Simulation summary

Q: What does r2SCAN meta-GGA give for W2Ti (space group Cmmm)?
A: The λ is 0.669 and the conduction-electron mean free path at 300 K is 4.404 nm.

Q: What does OFR2 give for HfMoN (hafnium molybdenum nitride) (space group #129)?
A: The volume per atom is 12.9 Å³ per atom.